{"compound": "(1 1 0) VMo₄Ir₅ surface", "space_group": "P4/mmm", "system": "7.7 Å thick layer", "method": "r2SCAN+SOC", "calculated bandgap energy [eV]": 0.00}
{"compound": "(0 1 0) PdNiSn₄ surface", "space_group": "P2₁/c", "system": "13.9 Å thick layer", "method": "HSE03", "calculated bandgap energy [eV]": 0.00}
{"compound": "Bi2Fe4O9", "space_group": "Pbam", "system": "Mg substituting for Bi, 1 in 4", "method": "r2SCAN+rVV10", "remark": "not the ground state; doubtful: it includes the strain energy of another functional's geometry", "ΔE_sub [eV]": -1.43}
{"compound": "Nb8AsP7", "space_group": "Amm2", "system": "Pb substituting for P (site 4 of 5), 1 in 14", "method": "HSE06 hybrid DFT", "remark": "doubtful: it includes the strain energy of another functional's geometry", "ΔE_sub [eV]": 4.71}
{"compound": "BaAg2Zn2", "space_group": "I4/mmm", "system": "(100) surface, 4.7 Å film", "method": "DFT (PBEsol)", "surface formation energy [J/m^2]": 0.74}
{"compound": "Heusler ScPd₂Al", "system": "Si on the Al site (Si(Al)), 1 of 8 replaced", "method": "HSE06 hybrid DFT", "remark": "doubtful: it includes the strain energy of another functional's geometry", "ΔE_sub [eV]": 0.55}
{"compound": "Cs₂CaCd₂Te₄", "space_group": "P1̄", "system": "Ba on the Cs site (Ba(Cs)), 1 of 8 replaced", "method": "DFT-LDA", "remark": "doubtful: it includes the strain energy of another functional's geometry", "ΔE_sub [eV]": -0.07}
{"compound": "(1 0 1) Ag₂Cu₅ surface", "space_group": "I4/mmm", "system": "8.2 Å thick layer", "method": "DFT-LDA", "average DOS within approximately ±0.2 eV of the Fermi level [states/eV per atom]": 0.298}
{"compound": "Zr₈In₂C₃N₃", "space_group": "P3̄m1", "system": "Pb on the Zr site (Pb(Zr)) (next to 6 C), 1 of 24 replaced", "method": "r2SCAN meta-GGA", "average DOS within approximately ±0.4 eV of the Fermi level [states/eV per atom]": 0.306}
{"compound": "rock salt HfC", "system": "Cd on the Hf site (Cd(Hf)), 1 of 16 replaced", "method": "r2SCAN meta-GGA", "lattice constant a [Å]": 4.647, "⟨dNN⟩ (dopant site, 6-fold coordination) [Å]": 2.425, "relative change in volume per atom [%]": 0.865}
{"compound": "(112̄0) UCu₂P₂ surface", "space_group": "P3̄m1", "system": "3.8 Å thick layer", "method": "r2SCAN meta-GGA", "magnetic moment per atom [μ_B/atom]": 0.47}
{"compound": "GdSI", "space_group": "Pmmn", "system": "sheet, 2 layers", "method": "rVV10+SOC", "conduction band minimum below the vacuum level [eV]": 5.20}